Computed values

r²SCAN gives KCoIrSe3 in P21/m a nearest neighbours (Co–Se) of 2.35 Å, a nearest neighbours (Ir–Se) of 2.48 Å and a nearest neighbours (K–Se) of 3.30 Å.
r2SCAN+rVV10 predicts that monoclinic Li₂BaIrBr₈ in P2/m has a nearest neighbours (Ir–Br) of 2.44 Å, a nearest neighbours (Li–Br) of 2.69 Å and a nearest neighbours (Ba–Br) of 3.20 Å.